DFT results

Crystal	Space group	Method	Result
NbNiB	Cmcm	r2SCAN meta-GGA	mean atoms-in-molecules (AIM) basin volume for Nb 11.9 Å³; mean atoms-in-molecules (AIM) basin volume for Ni 12.5 Å³; mean atoms-in-molecules (AIM) basin volume for B 8.8 Å³
SnLa$_{2}$O$_{5}$	No. 55	r2SCAN meta-GGA	CBM effective mass 0.44 m_e
BaMoO$_{6}$Se	No. 14	r2SCAN meta-GGA	m$_{e}$* (DOS) 3.8 m_e; conduction-band effective DOS at 300 K 1.9e+20 cm^-3; splitting between the lowest and second-lowest conduction bands 0.00 eV; hole effective mass 4.2 m_e; density of states effective mass of holes 11 m_e; effective density of states for holes at T = 300 K 9.4e+20 cm^-3
ordered Sr$_{3}$BiSb$_{0.5}$P$_{0.5}$	No. 14	r²SCAN+rVV10	electron mass in a direction 14° away from the perpendicular to the b–c plane 0.18 m_e; effective mass of electrons in the plane perpendicular to that direction 0.16 m_e
La8GeSe3S4	R-3m	r²SCAN+rVV10	average partial charge on lanthanum by Bader partitioning 1.57 e; average partial charge on germanium by Bader partitioning -1.91 e; average partial charge on selenium by Bader partitioning -1.46 e; average partial charge on sulfur by Bader partitioning -1.57 e
Al$_{4}$Mn$_{5}$Ti	No. 123	r2SCAN meta-GGA	L* value 76; CIE a* 1; CIE 1976 b* coordinate 4; C* value in CIELAB color space 5
Fe14O15	P-1	r²SCAN+U	hydrostatic pressure coefficient of the energy gap -6.0 meV/GPa; theoretical change in band gap per unit volumetric strain 1.02 eV; d ln M/d ln V 0.11; bulk modulus 170 GPa
HgMnSe$_{2}$O$_{8}$	No. 12	r²SCAN+U	mercury 5d occupation number per atom 9.9; occupied Hg 5d band center relative to the valence band maximum -5.64 eV; manganese 3d occupation number per atom 5.1; occupied Mn 3d band center relative to the valence band maximum -2.09 eV; selenium 4p occupation number per atom 1.4; occupied Se 4p band center relative to the valence band maximum -6.71 eV
Be$_{2}$BaAsP	No. 107	r2SCAN meta-GGA	electric field gradient V$_{zz}$ at Ba -6.01 ×10²¹ V/m²; η of the EFG at Ba 0.00; absolute value of eQV_zz/h at the barium nucleus 34.3 MHz; highest Ba NQR frequency 17.1 MHz; electric field gradient V$_{zz}$ at Be -0.019 ×10²¹ V/m²; η of the EFG at Be 0.65
brannerite cadmium metavanadate	-	HSE06 hybrid DFT	theoretical bandgap energy 3.7 eV
HgAg$_{2}$SiSe$_{3}$S	No. 8	r²SCAN+rVV10	stiffness coefficient c$_{44}$ 15.2 GPa; stiffness coefficient c$_{55}$ 18.2 GPa; stiffness coefficient c$_{66}$ 7.8 GPa; stiffness coefficient c$_{15}$ 2.2 GPa; stiffness coefficient c$_{25}$ 2.9 GPa; stiffness coefficient c$_{35}$ 2.3 GPa
YNb2O5N	P1	r2SCAN meta-GGA	formation enthalpy -2.9 eV atom⁻¹